Simulation summary

HISS run on TiNbRu3Al [Amm2] finished: volume = 14 Å³ per atom